Calculated properties

Formula  Space group  System  Functional  Remark  Result
tetragonal MgF2  -  interstitial gold, best-case growth conditions for incorporation, μ_Au = 0 eV with the elemental standard state as zero  r2SCAN with HSE06 band edges  a lower state may be missing; an unsure finite-size correction; the guest may have taken a host atom's site; not checked against measurements  charge-state +3 formation energy (EF at the VB maximum) -2.60 eV; charge-state +2 formation energy (EF at the VB maximum) -1.60 eV
iron cluster (n = 6) on a monolayer MoTe2 support  -  minimum-energy configuration found, non-reacted with the surface  rev-vdW-DF2  the same calculation in r2SCAN+rVV10 missed its lab check; a larger cell may hold a lower, longer shape  E_form per atom (vs. bulk metal) 1.94 eV; binding energy per atom relative to free atoms (positive = bound) 3.09 eV
Si DB backed by three O atoms near the Si(001)/SiO2 interface  -  3.1 Å into the amorphous SiO2 from interface 1, total charge 0, reaction: Si• + H2O → Si-OH + H  HSE06 + transition-state theory with a kT/h prefactor  one path at one site in one model; the bonds that change differ from those named; the released atom ends up bonded, not free; not checked against measurements  zero-point-corrected log10 of the reverse reaction rate in s⁻¹ at 125 °C -6.1; zero-point-corrected log10 of the reverse reaction rate in s⁻¹ at 400 °C 1.9
gas-phase dissociative electron attachment e⁻ + Mn(EtCp)(OH) → Mn(EtCp)⁻ + OH  -  -  ωB97M-V//ωB97X-D3(BJ)  not checked against measurements  Eth (thermochemical, 0 K) 3.50 eV
bare In0.5Ga0.5As(110)  -  Cl atom (bonded to Ga of the surface) of reacted SiH2Cl2 (split into ClH2Si (on As) and Cl (on Ga)), coverage 0.69 per nm²  HSE06 ΔSCF on r2SCAN+rVV10 geometries  its lab check passed, but had no case like this; the alloy is an ordered stand-in; other products may be lower  Cl 2p3/2 binding energy (referenced to the vacuum level of the adsorbate-free surface, calibrated to one measured line) 202.74 eV
Ir(111) (clean surface)  -  ordered monolayer of the phosphonic acid C11H25O3P (R-PO(OH)2 → RPO3H* + ½ H2, R = undecyl), 4.49 molecules per square nanometre, with 2 in the computational cell  r2SCAN+rVV10 on rev-vdW-DF2 geometries  not checked against measurements; a thicker slab probably binds a little more strongly  reaction energy per molecule relative to the uncoated surface and gas-phase molecules (negative = favorable) -2.36 eV
wet-etch step in which H3PO4 in water breaks the Sn-O bond of the SnO2 cluster model Sn(OH)3-OSn(OH)3  -  1 M etchant, 2 more waters treated explicitly, bond from the metal to the incoming group forms first  r2SCAN-D4/SMD//B3LYP-D4  this method missed its lab check; the change with temperature is unreliable; rough, as its top isn't a saddle; the metal has fewer neighbors than in many solids, so may react far more easily than its film; the metal may hold too few waters; ωB97M-V's barriers on metals are below measured ones; forms with a further bridge, which can be much lower, were left out  log10 of the Eyring rate constant per bond (s⁻¹) at 80 °C and 1 M etchant 5.1; log10 of the Eyring rate constant per bond (s⁻¹) at 160 °C and 1 M etchant 6.6
one NH3 molecule on free-standing monolayer h-BN with a 13-atom hole (the three rings about one B) whose 9 rim atoms each carry one H  -  physisorbed  r2SCAN+rVV10  -  centre-of-mass distance to the sheet's mid-plane 1.73 Å; lateral dist. from CoM to defect center 0.87 Å; angle between the line from the molecule's N to the mean of its H and the normal that points away from the sheet 15 degrees; q_Bader(molecule) 0.01 e; d_min(N_mol–H_sheet) 2.49 Å; shortest H(molecule)–H(sheet) distance 2.44 Å
freestanding ZrO2 membrane with (010) faces and 5 cation layers, derived from the monoclinic P21/c polymorph  -  no adsorbates  r2SCAN+rVV10  not checked against measurements  surface energy γ (mean of both faces) 1.61 J/m^2; relative energy with the bulk monoclinic (P21/c) phase set to zero 539.0 meV per cation; absolute difference in E_vac between the top and bottom surfaces 0.00 eV
a-In–Ga–Zn–O with cation ratio In:Ga:Zn = 3:2:1  -  Ga atom (bonded to 5 O; 2.57 Å from the defect) at an O vacancy (charge 0; the missing O was bonded to 1 In, 1 Ga and 2 Zn; nearest metals In at 1.7 Å, Zn at 1.9 Å, Zn at 2.2 Å, Ga at 2.6 Å and In at 3.6 Å)  HSE06 on r2SCAN geometries  such values missed their lab check; a learned potential made the glass; includes a lasting rearrangement of the glass  gallium-71 quadrupolar coupling C_Q -16.5 MHz
zinc-blende GaP  F-43m  N on P's site next to Si on Ga's site, charge 0, spin 1/2, about Cs symmetry, nucleus: Ga with 1 N at 2.12 Å and 3 P at 2.39 to 2.41 Å, 3.29 Å from the atom with the most spin  PBEsol on HSE06 geometries  probably depends on the cell's size; rough, as it's sensitive to the k-mesh; the isotropic part lacks core polarization  ⁶⁹Ga isotropic hyperfine coupling 138 MHz; anisotropic part (A∥ − a_iso)/2 of the ⁶⁹Ga hyperfine interaction 7.10 MHz
zircon-type ZrSiO4  -  complex formed by nitrogen incorporated on the oxygen sublattice and a vacant oxygen site, charge-state-specific ground-state geometry  HSE06  the spin is unsure; the pair may not be bound; not checked against measurements  formation energy relative to the unstrained crystal at -1.5% hydrostatic volume strain, charge -3, Fermi energy at the valence band edge 126 meV; formation energy relative to the unstrained crystal at +1.5% hydrostatic volume strain, charge -3, Fermi energy at the valence band edge -154 meV; E_form(ε_biax = -2%) − E_form(ε_biax = 0), (001) plane, q = -3, EF = EV 3 meV; E_form(ε_biax = +2%) − E_form(ε_biax = 0), (001) plane, q = -3, EF = EV -139 meV; ΔE_form (-1% strain, uniaxial stress ∥ [100], q = -3, EF at VBM, most stable orientation) -3 meV; ΔE_form (+1% strain, uniaxial stress ∥ [100], q = -3, EF at VBM, most stable orientation) -29 meV
VCl4 + Zn(C2H5)2 → V(C2H5)Cl3 + Zn(C2H5)Cl (gas-phase ligand exchange)  -  -  PW6B95-D3(BJ) on a saddle from the learned potential OrbMol-v2  not checked against measurements; DFT didn't confirm this saddle  electronic energy of the doublet transition state relative to the separated reactants -21.0 kJ mol⁻¹
the gas-phase dissociative ionization e⁻ + AsH(NEtMe)2 → As(NEtMe)2 + H⁺ + 2 e⁻  -  -  r2SCAN-D4//ωB97X-D3(BJ)  not checked against measurements  Eth (thermochemical, 0 K) 16.35 eV
O vacancy with added F near the amorphous ZrO2/amorphous Al2O3 interface  -  at a depth of 1.9 Å in amorphous Al2O3 from interface 1  r2SCAN  one site in one model; includes a wider rearrangement of the stack; not checked against measurements  energy released on binding a free F atom, with the defect in charge state +1 both before and after 7.71 eV; binding energy of F relative to a free F atom (positive if bound), Fermi level at the CBM of amorphous ZrO2 6.17 eV
amorphous In-Ga mixed oxide with a molar In-to-Ga ratio of 2:1  -  O atom (bonded to 1 In and 2 Ga; 3.05 Å from the defect) at interstitial H (charge -1; as a hydroxyl; nearest metals In at 2.5 Å, In at 2.7 Å, In at 2.7 Å, In at 2.7 Å and In at 2.8 Å)  HSE06 on r2SCAN geometries  such values missed their lab check; a learned potential made the glass; metals trap two of the electrons, and in HSE06 such forms are almost never as stable as charge +1; includes a lasting rearrangement of the glass  ¹⁷O C_Q 5.21 MHz
interstitial H in amorphous In-Ga-Zn oxide (In:Ga:Zn = 10:1:1)  -  177-atom sample no. 1  HSE06 + transition-state theory with r2SCAN prefactors  a learned potential made the glass; the activation energy is too high, to judge by measurements  Arrhenius pre-exponential of the diffusivity as log10(D0 in cm²/s), q = +1, T = 100–400 °C -0.7
a-In–Ga–Zn–O with cation ratio In:Ga:Zn = 2:1:3  -  O atom (neighbours Zn at 1.94 Å (which has 5 O), In at 1.98 Å (6 O), In at 2.03 Å (6 O); 2.8 Å from the defect) at interstitial H (charge -1; as H on metal; nearest metals Ga at 1.6 Å, Zn at 1.9 Å, Zn at 3.1 Å, In at 3.2 Å and In at 3.3 Å)  r2SCAN ΔSCF  not checked against measurements; a learned potential made the glass; usually not the lowest form at this charge; includes a lasting rearrangement of the glass; without the cell's charged background, about 0.2 eV higher per unit of positive charge  O 1s core-level binding energy shift relative to the O average in the defect-free film -0.71 eV
wurtzite ZnO  P63mc  Os on Zn's site, in its lowest form at each charge  HSE06  the spin is unsure; not checked against measurements  algebraically smallest eigenvalue of Pij, the elastic dipole tensor, in the +1 charge state with EF at the valence-band edge (positive if the crystal expands) 3.6 eV; P2 (principal elastic dipole components ordered P1 ≤ P2 ≤ P3, positive = expansive), q = +1, EF = E_VBM 7.8 eV; maximum principal elastic dipole, charge +1, EF − E_VBM = 0 (positive for expansion) 13.5 eV
gas-phase reaction Ru(dmbd)(CO)2 + Si(OH)(NH2)3 → RuH(OSi(NH2)3)(dmbd)(CO)2  -  second reactant: a molecular model of a silanol on nitride; surface modeled: silicon nitride; dmbd: 2,3-dimethylbutadiene  ωB97M-V//ωB97X-D3(BJ)  not checked against measurements; the new group bends back onto the metal, which a surface may not allow  heat of reaction ΔH at 298 K -67.6 kJ mol⁻¹; Gibbs free energy of reaction at 100 °C and 1 bar 10.3 kJ mol⁻¹; Gibbs free energy of reaction at 200 °C and 1 bar 32.1 kJ mol⁻¹; Gibbs free energy of reaction at 300 °C and 1 bar 53.9 kJ mol⁻¹; Gibbs free energy of reaction at 400 °C and 1 bar 75.7 kJ mol⁻¹
β-Ga2O3  -  complex formed by lithium incorporated on the gallium sublattice and sulfur incorporated on the oxygen sublattice, charge +1, spin 1/2, on the Ga site with 4 O at a mean 1.84 Å and the O site with 3 Ga at a mean 1.91 Å, about C1 symmetry, nucleus: Ga with 5 O at 1.93 to 2.07 Å and 1 S at 2.38 Å, 2.38 Å from the atom with the most spin  DD-PBE0 on HSE06 geometries  this charge is never the stable one; the sign means little, as η is near 1  ⁶⁹Ga quadrupole coupling constant 8.81 MHz
NiSi(010) (clean surface, Pnma indexing, b = shortest axis)  -  C atom (bonded to 3 H and N; one of 8 alike) of intact adsorbed Zr(NMe2)4, adsorption density 0.44 nm⁻²  r2SCAN ΔSCF on r2SCAN+rVV10 geometries  not checked against measurements; the thin slab distorts; the surface is metastable, as it has a lower form; partly dissociated, with a bond stretched by over 18%  initial-state part of the C 1s shift (relative to C bonded to 3 H and N in gaseous Zr(NMe2)4, a mean over 8 such atoms, after adding the adsorbate-free surface's work function) 1.32 eV
amorphous Si3N4 terminated with 4.3 F and 4.3 NH per nm²  -  C atom (bonded to 3 H and N; one of 2 alike) of intact adsorbed HNMe2, adsorption density 0.86 nm⁻²  PBEsol ΔSCF on r2SCAN+rVV10 geometries  its lab check passed, but had no case like this; one small patch, and a learned potential made the glass; the surface is metastable, as it has a lower form  C 1s binding energy (referenced to the vacuum level of the adsorbate-free surface, calibrated to one measured line) 291.45 eV
bare Ni(111)  -  etch step SF6(g) → 3 F (each on 1 Ni) + SF3 (near the surface, with no covalent bond to it), where the SF3 is held as a cation (SF6 breaking its S-F bond), 0.83 nm² cell  r2SCAN+rVV10  not checked against measurements  ΔE_ads before reaction (negative if bound) -0.28 eV; E(product) − E(separated reactants) -2.27 eV